DFT results

According to r2SCAN+rVV10, a rutile cell of 8 TiO2 formula units with 2 Ti replaced with Ga and 1 O atom removed (lowest arrangement found, (001) film at 0% biaxial strain, space group Cm) (remark: not checked against measurements) has an average Ga bond length of 1.922 Å, a d_min of Ga bonds of 1.870 Å, an effective coordination number (ECN) of gallium of 4.9, a largest Ga displacement magnitude u_max from ideal positions of 0.37 Å, an average Ti bond length of 1.940 Å and a d_min of Ti bonds of 1.745 Å.
At the r2SCAN+rVV10 level, a 180° ferroelectric domain wall lying in the (11-20) plane of wurtzite GaN (the armchair inversion boundary, at -2% biaxial strain across the polar axis) shows an average length of the bonds formed by Ga within a ferroelectric domain of 1.924 Å, a mean bond length d_av of Ga in the domain-wall layer of 1.917 Å and an avg. Ga bond length, DW migration TS of 1.912 Å.